DFT results

| Formula | Symmetry | Case | Functional | Remark | Workfunction [eV] |
|---|---|---|---|---|---|
| CrB-type YGe(110) | Cmcm | 11.8 Å slab | optB88-vdW | - | 2.64 |
| RuHf2Ge2(100) | P4/mbm | 9.6 Å slab | DFT (r2SCAN) | - | 4.14 |
| ordered Hf0.25Zr0.5Ti0.25N(11-20) | P3m1 | 7.7 Å slab | r²SCAN+SOC | - | 3.88 |
| AlFe3(100) | I4/mmm | 4.0 Å slab | hybrid DFT (HSE06) | doubtful: the run may have ended in a false, metastable or unconverged electronic or spin state | 4.46 |
| SrLaSi4 | I-4m2 | (100) surface, 6.6 Å film | DFT (r2SCAN) | - | 3.42 |
| InSbO3 | - | mercury substituting for indium in a sheet, 1/6 substitution | sX-LDA | doubtful: a missing or small moment may come from starting with too little spin, or none | 6.22 |
| Ir5MoTi4(110) | P4/mmm | 8.1 Å slab | DFT (LDA) | - | 4.05 |
| Zr8C3N2(110) | C2/m | 16.7 Å slab | DFT (r2SCAN) | - | 3.15 |
| Bi4Y5Se(110) | I4/m | 20.6 Å slab | DFT-PBEsol | - | 3.84 |
| Zn2Au2Ti(010) | Cmcm | 8.6 Å slab | hybrid DFT (HSE06) | - | 4.29 |
| WSeTe | - | gallium substituting for tungsten in a sheet, Ga doping level: 25% | hybrid DFT (HSE06) | doubtful | 5.36 |
| Al5NiSc3(10-10) | P-62m | 5.8 Å slab | hybrid DFT (HSE06) | - | 3.66 |
| ZnMg5(110) | P4/mmm | 6.7 Å slab | hybrid DFT (HSE06) | - | 3.65 |
| SnAlMg4(101) | P4/mmm | 7.7 Å slab | hybrid DFT (HSE06) | doubtful | 3.46 |
| SnCu3 | - | thin film exposing the (0001) face, ca. 8 Å thick, outermost tin exchanged for aluminum | DFT (LDA) | - | 5.00 |
| Ta2MnS6 | C2/m | two-dimensional structure, 2 monolayers | r²SCAN+D3(BJ) | - | 5.37 |
| TaRh2Al | - | (110) film, about 10 Å thick | N12 | - | 4.37 |
| GaPtBa2(11-20) | R3m | 6.7 Å slab | DFT (r2SCAN) | - | 2.43 |
| W2GeSi3 | P21/m | (100) surface, 9.1 Å film | r²SCAN+SOC | - | 4.55 |
| BiHfTe | R-3m | two-dimensional structure, 3 monolayers | mBEEF | doubtful | 4.87 |
| Ni3Mo(10-10) | P63/mmc | 8.7 Å slab | BEEF-vdW | - | 4.77 |
| AlPd6La2(10-11) | R-3m | 9.6 Å slab | DFT-PBEsol | - | 3.85 |
| CaNiAl | - | (010) film, about 8 Å thick (on the ordered crystal's own axes), with Pd for the outermost Ni | HSEsol | - | 3.08 |
| AgAu2Nb(110) | P4/mmm | 8.1 Å slab | DFT (r2SCAN) | - | 4.46 |